- methylated a-SiO2 (SiOCH model) with 2.8 Si-CH3 and 1.4 OH per nm², reaction [C5H7O2]* + MoO2Cl2 → Cl* + [C5H7O2]MoO2Cl* at a full inhibitor layer of acetylacetone (enol) (bound by Hacac + OH* → C5H7O2* + H2O; 0.7 per nm²), 1.45 nm² cell: r2SCAN+rVV10 (remark: not checked against measurements; from a constrained structure, not a true saddle; one patch of a glass that a learned potential made; the slab may have a lower form) energy of the transition state with respect to the separated reactants 1.52 eV, activation energy from the adsorbed state 1.99 eV
- amorphous Si3N4 with surface densities of 4.3 NH2 and 4.3 NH per nm², reaction [C6H5O]* + MoO2Cl2 → Cl* + [C6H5O]MoO2Cl at a full inhibitor layer of phenol (bound by phenol → C6H5O* + H*; 1.7 per nm²), less one molecule per cell,, 1.16 nm² cell: rev-vdW-DF2//r2SCAN+rVV10 (remark: not checked against measurements; its edge-sharing tetrahedra may be unusually reactive; one patch of a glass that a learned potential made; the slab has a lower form) energy of the transition state with respect to the separated reactants 0.64 eV, activation energy from the adsorbed state 1.91 eV, reaction energy from the separated reactants to the adsorbed products -0.44 eV, reaction energy to the fully separated products, referenced to the separated reactants 0.27 eV
- bare Ru(0001) surface, reaction Ru(PhEt)(Et-chd) → Ru(PhEt)* + Et-chd* (Ru(PhEt)(Et-chd) = (1-ethyl-1,4-cyclohexadiene)(ethylbenzene)ruthenium) at a full inhibitor layer of butanethiol (bound by BuSH → C4H9S* + ½ H2; 5.7 per nm²), less one molecule per cell,, 1.57 nm² cell: optB88-vdW//r2SCAN+rVV10 (remark: not checked against measurements; from a constrained structure, not a true saddle) energy of the transition state with respect to the separated reactants 4.34 eV, activation energy from the adsorbed state 5.40 eV, transition-state energy difference between the inhibited and uninhibited surfaces (inhibited − uninhibited, each at its best site) 6.15 eV
- bare Mo(110), reaction Mo(PhEt)2 → Mo(PhEt)* + PhEt* (Mo(PhEt)2 = bis(ethylbenzene)molybdenum) at a full inhibitor layer of pyridine (bound by pyridine → C5H4N* + ½ H2; 4.6 per nm²), less one molecule per cell,, 1.54 nm² cell: rev-vdW-DF2//r2SCAN+rVV10 (remark: not checked against measurements; a structure isn't fully relaxed; from a constrained structure, not a true saddle) energy of the transition state with respect to the separated reactants 4.59 eV, transition-state energy difference between the inhibited and uninhibited surfaces (inhibited − uninhibited, each at its best site) 7.49 eV
- bare W(110) surface, reaction W-[C2H6Si]* + HfCl4 → W-HfCl3* + [C2H6Si]Cl* at a full inhibitor layer of dichlorodimethylsilane (bound by SiMe2Cl2 → SiC2H6* + 2 Cl*; 2.0 per nm²), 1.48 nm² cell: rev-vdW-DF2//r2SCAN+rVV10 (remark: not checked against measurements; from a constrained structure, not a true saddle) energy of the transition state with respect to the separated reactants 1.34 eV, activation energy from the adsorbed state 2.28 eV
- non-crystalline Al2O3 with 7.2 surface OH groups per square nanometer, reaction O-[C3H9Si]* + HfCl4 → O-HfCl3* + [C3H9Si]Cl at a full inhibitor layer of (dimethylamino)trimethylsilane (bound by SiMe3(NMe2) + H* → SiC3H9* + C2H7N; 2.7 per nm²), less one molecule per cell,, 1.11 nm² cell: HSE06-D3(BJ)//r2SCAN+rVV10 (remark: not checked against measurements; one patch of a glass that a learned potential made; the slab has a lower form) energy of the transition state with respect to the separated reactants -0.15 eV, activation energy from the adsorbed state 1.85 eV, reaction energy from the separated reactants to the adsorbed products -1.54 eV, reaction energy to the fully separated products, referenced to the separated reactants -0.60 eV
- amorphous HfO2 with 6.7 OH per nm², reaction O-H* + HfCp2Me2 → O-Hf(C5H5)Me2* + CpH (HfCp2Me2 = bis(cyclopentadienyl)dimethylhafnium) at a full inhibitor layer of aniline (bound by aniline + OH* → C6H6N* + H2O; 4.2 per nm²), less one molecule per cell,, 1.19 nm² cell: ωB97M-V//r2SCAN+rVV10 (remark: not checked against measurements; a surface atom is drawn up, over an unknown barrier; an unconfirmed saddle; one patch of a glass that a learned potential made) energy of the transition state with respect to the separated reactants 2.01 eV, activation energy from the adsorbed state 2.93 eV, transition-state energy difference between the inhibited and uninhibited surfaces (inhibited − uninhibited, each at its best site) 1.96 eV